Computed values

| Formula | Symmetry | Case | Theory | Remark | Result |
|---|---|---|---|---|---|
| rhombohedral bismuth selenide | R-3m | B dopant on a Se site, on the 3a site with 6 Bi neighbours at a mean 3.07 Å | HSE | a charge may not be stable; a further charge may be stable; this method missed its lab check | lowest stable net charge -3 e |
| gas-phase protolysis Ir(MeCp)(chd) + HBr → Ir(chd)Br + MeCpH | - | MeCpH: 1-methylcyclopentadiene, chd: 1,3-cyclohexadiene | transition-state theory with Eckart tunneling on ωB97M-V//ωB97X-D3(BJ) | this method missed its lab check on rates | decadic logarithm of the fraction of reactive collisions in the infinite-pressure limit at 100 °C -17.9; decadic logarithm of the fraction of reactive collisions in the infinite-pressure limit at 200 °C -15.1; decadic logarithm of the fraction of reactive collisions in the infinite-pressure limit at 300 °C -13.2; decadic logarithm of the fraction of reactive collisions in the infinite-pressure limit at 400 °C -11.9 |
| SiClOCH3* → CH3O* + SiCl* on the Si-terminated HfSi(210) surface (b < c < a) | - | - | r2SCAN+rVV10//rev-vdW-DF2 | not checked against measurements | energy change of the surface reaction, each species adsorbed on its own 0.07 eV |
| Ru | Fm-3m | in biaxial tension in (100), equal strains in the plane, free along its normal | GGA-PBEsol | not checked against measurements; in r2SCAN an instability sets in before the peak | biaxial σ_ideal (true stress, first peak) 36.1 GPa; biaxial ε_eng at σ_peak 11.3 % |